Calculated properties

Within DFT-r2SCAN, Ba2IrO6 in P63mc is found to have an average self-force constant of Ba of 72 N/m, an average self-force constant of Ir of 799 N/m and an average self-force constant of O of 177 N/m.

Within r²SCAN+U, NiCu2O3 in Pmmn is found to have an average self-force constant of Cu of 213 N/m, an average self-force constant of Ni of 191 N/m and an average self-force constant of O of 174 N/m.

Within r²SCAN+U, MnCoSeO6 in C2/c is found to have an average self-force constant of Co of 570 N/m, an average self-force constant of Mn of 222 N/m, an average self-force constant of Se of 588 N/m and an average self-force constant of O of 264 N/m.

Within DFT-r2SCAN, SrAl4S7 in Pmn21 is found to have an average self-force constant of Sr of 32 N/m, an average self-force constant of Al of 215 N/m and an average self-force constant of S of 154 N/m.

Within r²SCAN+rVV10, BiMg3Sb in P3m1 is found to have an average self-force constant of Mg of 56 N/m, an average self-force constant of Bi of 84 N/m and an average self-force constant of Sb of 86 N/m.

Within r²SCAN+U, Fe2Sr3O5Cl2 in I4/mmm is found to have an average self-force constant of Sr of 104 N/m, an average self-force constant of Fe of 271 N/m, an average self-force constant of O of 160 N/m and an average self-force constant of Cl of 59 N/m.

CrMgN2 in P6_3/mmc was studied in DFT-r2SCAN, where its average self-force constant of Mg equals 207 N/m, its average self-force constant of Cr equals 432 N/m and its average self-force constant of N equals 295 N/m.

Within DFT-r2SCAN, BeCdSe2 in I-42d is found to have an average self-force constant of Cd of 92 N/m, an average self-force constant of Be of 106 N/m and an average self-force constant of Se of 139 N/m.

TlCdN3O6 in R3 was studied in DFT-r2SCAN, where its average self-force constant of Tl equals 21 N/m, its average self-force constant of Cd equals 112 N/m, its average self-force constant of N equals 643 N/m and its average self-force constant of O equals 354 N/m.

Al2MnTe4 in I-4 was studied in r²SCAN+rVV10, where its average self-force constant of Mn equals 89 N/m, its average self-force constant of Al equals 134 N/m and its average self-force constant of Te equals 109 N/m.

Within DFT-r2SCAN, cubic Laves phase Co2Ti is found to have an average self-force constant of Ti of 95 N/m and an average self-force constant of Co of 180 N/m.

YCrGeO5 in Pbam was studied in r²SCAN+U, where its average self-force constant of Y equals 197 N/m, its average self-force constant of Cr equals 421 N/m, its average self-force constant of Ge equals 484 N/m and its average self-force constant of O equals 249 N/m.